Computed values

Compound; Space group; Method; Bare intraband plasma frequency ħω_p [eV]; Minimum principal-axis bare plasma energy ħω_p,min [eV]; ħω of the lowest plasmon [eV]; Solar absorptance of an opaque sample [%]; Daylight transmittance of a 10 nm film [%]; Hyperbolic bandwidth [eV]
Ga4GeRh5; P4/mmm; r2SCAN; 4.61; 4.39; 19.85; 44; 28; 0.00
CaCu3P2; C2/m; r2SCAN; 2.73; 1.84; 16.75; 56; 30; 0.00